Calculated properties

RPBE ΔSCF on r²SCAN+rVV10 geometries predicts that a Hf atom (bonded to 4 Cl, and to 2 Ru of the surface) of intact adsorbed HfCl4 on pristine ruthenium (0001) substrate (adsorbate coverage of 0.99 per nm²) (remark: not checked against measurements; less sure for a transition metal in a compound) has a Hf 4f7/2 BE shift from Hf with 4 bonded Cl neighbors in HfCl4 vapor (WF of the adsorbate-free surface added) of -3.61 eV.

HSE06 gives Bi_{Ga} in alpha-Ga2O3 a Bi–O nearest-neighbour bond length for charge +2 of 2.02 Å, a distance of the Bi atom from the lattice site, charge +2 of 0.02 Å, a Bi–O nearest-neighbour bond length for charge 0 of 2.18 Å and a distance of the Bi atom from the lattice site, charge 0 of 0.27 Å.

PBEsol predicts that GeO2 with a rutile-type crystal structure (stress-free, space group P42/mnm, the ideal rutile cell's axes a ≤ b) (remark: the same calculation in r2SCAN+rVV10 missed its lab check) has an ω_soft (E ∥ a) of 285 cm⁻¹, a frequency of the soft mode polarized along b of 285 cm⁻¹, a soft-mode frequency along the c axis of 486 cm⁻¹, a ratio of the soft-mode dielectric strength to the ionic permittivity along a of 0.84, a b-axis soft-mode contribution normalized to the b-axis ionic dielectric constant of 0.84 and a soft-mode fraction of the ionic dielectric constant along c of 1.

r2SCAN predicts that polar orthorhombic (Pca21) HfO2 with Yb on 12.5% of the cation sites and compensating vacancies on 3.12% of the O sites (stress-free, one quasi-random Hf28Yb4O62 cell, uniform polarization reversal through the tetragonal structure) (remark: the same calculation in r2SCAN+rVV10 missed its lab check; real films switch at far lower fields) has an intrinsic coercive field for forward switching, from the steepest slope of the energy path of 10.2 MV/cm and an intrinsic coercive field for backward switching, from the steepest slope of the energy path of 3.7 MV/cm.

optB88-vdW//r²SCAN+rVV10 gives the reaction BuPO3H2 → PC4H11O2* + O* (BuPO3H2 = butylphosphonic acid) on clean (110) surface of molybdenum (supercell area of 1.12 nm²) (remark: r2SCAN+rVV10 missed its lab check on barriers) an activation energy from the adsorbed state of 0.75 eV and an ETS relative to the separated reactants of -1.09 eV.

LDA gives wurtzite-type Al0.67Sc0.33N with indium substituted on 12.5% of the cation sites (fully relaxed, single Al26Sc16In6N48 SQS) a low-frequency dielectric constant for E ⊥ c, clamped cell of 10.21 and a static dielectric constant parallel to c at constant strain, ε∥^S of 13.89.

LAK on r²SCAN+rVV10 geometries predicts that hexagonal 2H-WSe2 (P63/mmc) with W sites 3.12% occupied by V (5.0×10²⁰ dopants/cm³) (layered bulk crystal, periodic neutral dopants, pristine r2SCAN+rVV10 cell, no SOC) (remark: not checked against measurements; the sampled k-points may miss some valleys) has a VBM position above EF of 0.226 eV and a distance of the Fermi level below the bottom of the conduction band of 1.379 eV.

rev-vdW-DF2//r²SCAN+rVV10 predicts that H2S(ads) on diamond(111) with one C–H bond per topmost C atom (adsorbed as the whole molecule, 1.14 per square nanometre) (remark: not checked against measurements) has an adsorbate binding energy Eb (more negative = stronger binding) of -0.14 eV.

r²SCAN on r²SCAN+rVV10 geometries gives a surface O atom (bonded to Si, and to C of the adsorbate; 1.8 Å below the adsorbate-free surface's top heavy atom) beside reacted CO (inserted into a surface Si-O bond) on dried amorphous SiO2, with strained, exposed Si and 1.4 free OH per nm² (coverage 0.69 per nm²) (remark: one small patch, and a learned potential made the glass; the surface is metastable, as it has a lower form; other products may be lower) a ground-state Bader charge of O of -1.39 e and a Bader charge on O in the core-hole state, including the charge of the hole of -0.80 e.

LDA on r²SCAN+rVV10 geometries gives a free-standing (100) film of 8 cation layers cut from tetragonal (P42/nmc) ZrO2 (indexed on a 3.6 × 3.6 × 5.2 Å cell, at -3% biaxial strain, bare) (remark: not checked against measurements; the film left that phase as it relaxed, and what it became depends on the search) a (E_slab − N·E_bulk)/(2A), with E_bulk at the same strain as the slab of 1.671 J/m², an excess energy over the strain-free bulk monoclinic polymorph (P21/c) of 519.6 meV per cation and an absolute difference in E_vac between the top and bottom surfaces of 0.00 eV.

PBEsol predicts that polar orthorhombic (Pca21) ZrO2 with Ba on 6.25% of the cation sites and compensating vacancies on 3.12% of the O sites ((111) film at -2% biaxial strain, one quasi-random Zr30Ba2O62 cell, single domain, axis 1 the long one and 3 along the polarization as counted from fluorite) (remark: not checked against measurements) has a d33,f along the film normal of -16.48 pm/V.

transition-state theory on optB88-vdW//r²SCAN+rVV10 predicts that bis(ethylcyclopentadienyl)ruthenium adsorbed on a full inhibitor layer of aniline (bound by aniline + OH* → C6H6N* + H2O; 4.5 per nm²), less one molecule per cell, on a-Al2O3 (7.2 OH/nm²) (supercell area of 1.11 nm²) (remark: not checked against measurements; crowded by its periodic images; one patch of a glass that a learned potential made; the slab has a lower form; with estimated vibrations) has an Arrhenius activation energy Ea,des for desorption of the intact molecule, T = 250 °C of 0.85 eV, a common logarithm of k_des in s⁻¹ for the molecularly adsorbed species leaving intact at 150 °C of 8.1, a common logarithm of k_des in s⁻¹ for the molecularly adsorbed species leaving intact at 250 °C of 10.0 and a common logarithm of k_des in s⁻¹ for the molecularly adsorbed species leaving intact at 350 °C of 11.3.

LDA on r²SCAN+rVV10 geometries predicts that a shorted capacitor of wurtzite AlN (0001) between Mo(110) electrodes (10 cation planes thick, bcc Mo strained to fit the film, abrupt single-domain model) (remark: not checked against measurements) has an out-of-plane electric field Ez inside the film (negative if antiparallel to P) of 2.6 MV/cm.

r²SCAN+rVV10 predicts that polar Pca2₁ ZrO2 containing Gd on 18.8% of cation sites together with compensating O-site vacancies on 4.69% of O sites (fully relaxed, single Zr26Gd6O61 SQS) (remark: not checked against measurements; the polar phase is strongly distorted; a more distorted form of the stress-free polar phase is lower) has an arithmetic mean of the Voigt and Reuss bulk moduli of 193 GPa and an isotropic aggregate shear modulus, (GV + GR)/2 of 79 GPa.

r²SCAN + a Boltzmann size-effect model gives B20 CoSi ((001)-oriented single crystal, current in the (001) plane at 90° to [100], completely diffuse boundary scattering at the surfaces) (remark: not checked against measurements; its bulk resistivity comes from a calculation that missed its lab check; leaves out conduction by topological surface states) a thin-film resistivity at 295 K and 5 nm thickness of 227 μΩ·cm, a thin-film resistivity at 295 K and 10 nm thickness of 161 μΩ·cm and a thin-film resistivity at 295 K and 20 nm thickness of 121 μΩ·cm.

HSE06 on r²SCAN geometries gives an In atom (bonded to 5 O and 1 H; to 5 O without the defect; 1.97 Å from the defect) at an O vacancy holding one H (charge +1; as H on metal; the missing O was bonded to 3 In and 1 Ga; nearest metals In at 2.0 Å, In at 2.2 Å, In at 2.3 Å, Ga at 2.9 Å and In at 3.7 Å) in a-In-Ga-O (cation ratio In:Ga = 3:1) (remark: such values missed their lab check, which had only other elements; a learned potential made the glass) a nuclear quadrupole interaction constant C_Q(¹¹⁵In) of 210 MHz.